Computed values

| Formula | Space group | System | Method | Remark | Result |
|---|---|---|---|---|---|
| MnCr2WO8 | Cmmm | - | r²SCAN | not the ground state | lattice constant a 6.352 Å; lattice constant b 6.458 Å; lattice constant c 5.904 Å; density 6.455 g/cm³; mean distance to the nearest neighbour 1.913 Å; shortest distance between two atoms 1.906 Å |
| silver metavanadate (AgVO3) | No. 15 | Ta_{V}, 1 in every 8 substituted | HSE | doubtful: this method may have relaxed the cell to another structure than the given one | lattice constant a 10.96 Å; lattice constant b 10.70 Å; lattice constant c 5.856 Å |
| Hf2ZrV2Se10 | C2/m | P substituting for Se (next to 2 Hf and 1 V), 5% P | r2SCAN+D3(BJ) | - | lattice constant a 13.65 Å; lattice constant b 3.639 Å; lattice constant c 13.92 Å; mean distance from the doped site to its 3 nearest neighbours 2.476 Å; change in volume per atom -1.137 % |
| Pd6Ag2Cu3 | No. 166 | - | r²SCAN | - | lattice constant a 2.759 Å; lattice constant c 72.41 Å |
| WSSe | No. 187 | Mo_{W} (next to 6 S), 1 in every 8 substituted | r2SCAN+D3(BJ) | - | lattice constant a 3.232 Å; lattice constant c 12.73 Å; mean distance from the doped site to its 6 nearest neighbours 2.423 Å; change in volume per atom -0.050 % |
| ordered WS0.5Te1.5 | No. 6 | - | r2SCAN+D3(BJ) | - | lattice constant a 6.138 Å; lattice constant b 3.407 Å; lattice constant c 14.21 Å; β of the conventional cell 94.06 ° |
| Sc2InN | Cmcm | - | r²SCAN | - | lattice constant a 3.271 Å; lattice constant b 18.23 Å; lattice constant c 4.521 Å; density 5.389 g/cm³; mean distance to the nearest neighbour 2.374 Å; shortest distance between two atoms 2.223 Å |
| Pt8PdAl2 | No. 12 | - | r²SCAN | - | lattice constant a 14.01 Å; lattice constant b 3.918 Å; lattice constant c 6.264 Å; density 17.41 g/cm³; mean distance to the nearest neighbour 2.619 Å; β of the conventional cell 107.2 ° |